Simulation summary

Compound & Symmetry & Theory & Remark & Result \\
\hline
Sr7Mn7O20 & P2/m & r2SCAN+U & - & volume 11.5 Å³/atom \\
TlFeCrF6 & Cc & r2SCAN+U & - & electron density of states mass 7.8 m_e; effective density of conduction states at 300 K 5.5e+20 per cm³; distance to the next conduction band of its spin 0.00 eV; distance to the conduction bottom of the other spin 0.77 eV; hole density of states mass 35 m_e; effective density of valence states at 300 K 5.2e+21 per cm³ \\
CaRhIn4 & Pmma & r2SCAN meta-GGA & - & absorption of a small sphere in water (400 to 700 nm) 13 μm²/μm³; absorption of a small sphere in water (700 to 1350 nm) 3.1 μm²/μm³ \\
Sr2Al3Ge & P-6m2 & r2SCAN meta-GGA & metallic, and in good metals electrons carry most of the heat & bulk over shear modulus 1.43; longitudinal sound speed 5.13 km/s; transverse sound speed 3.09 km/s; mean sound speed 3.41 km/s; Debye temperature 339 K; minimum lattice thermal conductivity 0.70 W/(m K) \\
(ClO₂)SbF₆ & P2/c, monoclinic & r2SCAN+rVV10 shifted to the HSE06 gap & - & onset of direct absorption at 1 per μm 4.15 eV; calculated onset above band gap 0.01 eV; onset of direct absorption at 10 per μm 4.36 eV; direct absorption at 589 nm 0.00 per μm; efficiency of an ideal solar cell 0.5 μm thick by direct absorption 0.0 % \\
InSn₂S₃ & Immm, orthorhombic & r2SCAN meta-GGA & - & states at the Fermi level 0.22 per eV per atom \\
Y2Ru3Si & P63/mmc & r2SCAN meta-GGA & - & mean Bader basin volume (Y) 14.4 Å³; mean Bader basin volume (Ru) 19.9 Å³; mean Bader basin volume (Si) 16.1 Å³ \\
ordered Zr₀.₅Ti₀.₅C & R3̄m, rhombohedral & r2SCAN meta-GGA & - & mean Bader charge (Zr) 1.97 e; mean Bader charge (Ti) 1.80 e; mean Bader charge (C) -1.89 e \\
CoPd₃Te₈ & C2/m, monoclinic & r2SCAN+rVV10 & - & mean Bader charge (Co) 0.15 e; mean Bader charge (Pd) -0.17 e; mean Bader charge (Te) 0.05 e \\
Zr4InAl & C2/m & r2SCAN meta-GGA & - & mean Bader charge (Zr) 0.52 e; mean Bader charge (In) -1.10 e; mean Bader charge (Al) -0.97 e \\
Zr₃Cu₃Al₂ & P6̄2m, hexagonal & r2SCAN meta-GGA & - & unscreened plasma energy of free electrons 2.47 eV; least unscreened plasma energy over polarisations 1.81 eV; lowest plasmon 15.19 eV; sunlight absorbed by an opaque piece 45 %; daylight through a 10 nm film 23 %; width of hyperbolic range 0.00 eV \\
Sc₂MgAl & P4/mmm, tetragonal & r2SCAN meta-GGA & - & permittivity at 633 nm (ε1) -3.9; permittivity at 633 nm (ε2) 22 \\
LaMnAl₄ & Cmcm, orthorhombic & r2SCAN meta-GGA & - & states at the Fermi level 0.48 per eV per atom \\
Y₂IrPtGa₄ & Amm2, orthorhombic & r2SCAN meta-GGA & - & absorption of a small sphere in water (400 to 700 nm) 17 μm²/μm³; absorption of a small sphere in water (700 to 1350 nm) 5.9 μm²/μm³ \\
Ca₂TiRh₅B₂ & P4/mbm, tetragonal & r2SCAN meta-GGA & - & interband ε2 (3 eV) 14; interband ε2 (5 eV) 8.1 \\
C₁₁H₇NO₂ & P1̄, triclinic & r2SCAN+rVV10 & - & electron mass (along [1−10]) 5.5 m_e; electron mass (at 7° from c) 9.1 m_e; electron mass (at 14° from [110]) 33 m_e \\